DFT results

an N vacancy near the interface of Si3N4 on polar GaN surfaces (interface 1, GaN (0001) (Ga face)/amorphous Si3N4, d = 5.1 Å into the Si3N4) was studied in r2SCAN (remark: one site in one model; one charge is only metastable; the glass itself may hold the carrier; includes a wider rearrangement of the stack; its rebonding leaves an atom further out short of a bond; the same calculation in HSE06 missed its lab check), where its transition level above valence band of GaN (+3/+1) equals 0.40 eV. Within r2SCAN, vacant N site near the boundary between Al2O3 and GaN(0001) (1.5 Å deep in GaN, interface 1, Ga-face (0001) GaN/Al2O3) (remark: one site in one model; a metastable level in HSE06; the defect moves or rebonds away from this site; includes a wider rearrangement of the stack; a lower state of another sort isn't counted; the same calculation in HSE06 missed its lab check) is found to have a transition level above valence band of GaN (+3/+2) of 1.34 eV. interstitial O near the interface of SiO2 on the polar faces of GaN (0.8 Å into the amorphous SiO2 from interface 1, the Ga face, (0001), of GaN against SiO2, bonded to 2 Ga + 1 Si at charge +1, bonded to 1 Ga + 1 Si at charge -2) was studied in r2SCAN (remark: one site in one model; the defect moves or rebonds away from this site; the same calculation in HSE06 missed its lab check), where its transition level above valence band of GaN (0/-2) equals 1.36 eV. Within HSE06, interstitial H in the near-interface region of the Al2SiO5/GaN(0001) system (N-face (000-1) GaN/Al2SiO5 interface 2, 0.3 Å on the GaN side, bonded to 1 N in charge state +1, to 1 Si in charge state -1) (remark: one site in one model; this method missed its lab check) is found to have a transition level above valence band of GaN (+1/-1) of 3.09 eV, a transition level below conduction band of GaN (+1/-1) of 0.12 eV, a transition level above valence band of amorphous Al2SiO5 (+1/-1) of 4.04 eV and a transition level below conduction band of amorphous Al2SiO5 (+1/-1) of 1.68 eV. a Ga vacancy near the interface between HfO2 and GaN(0001) (in GaN, 1.6 Å from interface 2 (GaN (000-1), N face, against HfO2), 4 N neighbours) was studied in TASK (remark: one site in one model; the defect moves or rebonds away from this site; includes a wider rearrangement of the stack; not converged with the cell's size; the same calculation in HSE06 missed its lab check), where its transition level above valence band of GaN (+4/+2) equals 0.26 eV. Ga-vacancy defect near the interface of a pseudomorphically strained Al0.25Ga0.75N epilayer on GaN(0001) (4.2 Å into the Al0.25Ga0.75N from interface 1, the Ga face, (0001), of GaN against Al0.25Ga0.75N) was studied in HISS (remark: one site in one model; the same calculation in HSE06 missed its lab check), where its transition level above valence band of GaN (0/-1) equals 1.69 eV, its transition level above valence band of GaN (-1/-2) equals 2.20 eV and its transition level above valence band of GaN (-2/-3) equals 2.67 eV.